First-principles data

## Si, substitutional Pt atom adjacent to a substitutional S atom, charge 0, spin 1, about C3v symmetry, nucleus: Pt with 3 Si at 2.32 to 2.33 Å and 1 S at 2.42 Å, part of the defect and with the most spin
PBEsol on HSE06 geometries results
remark: the ground state is unsure; a mean over unlike nuclei or directions; not a gapped ground state in this method; sensitive to the k-mesh
net spin on the atom (in its Voronoi cell): 0.232 electrons

## amorphous In-Ga oxide (In:Ga = 1:5), In atom (bonded to 6 O; 2.61 Å from the defect) at interstitial H (charge +1; as a hydroxyl; nearest metals Ga at 2.3 Å, In at 2.6 Å, Ga at 2.7 Å, In at 2.9 Å and In at 2.9 Å)
LAK on r²SCAN geometries results
remark: such values missed their lab check, which had only other elements; a learned potential made the glass
quadrupole coupling C_Q of ¹¹⁵In: -155 MHz

## monoclinic HfO2 (P21/c), vacancy of Hf next to interstitial H, net spin 0 μB at charge +1 and 1 μB at charge 0, in a metastable form at charge +1
DD-r²SCAN results
remark: may be a broken-symmetry spin state; the host also self-traps holes; such values missed their lab check
vertical photoionization energy (hole release from charge +1): 1.92 eV

## isolated Cl adatom on Os(0001)
transition-state theory on RPBE with r²SCAN+rVV10's prefactor results
remark: the same calculation in r2SCAN+rVV10 missed its lab check on barriers; only a scale, as the barrier is under 3 kT
rate per path of hopping in the easiest direction (400 °C): 2.7e+11 s⁻¹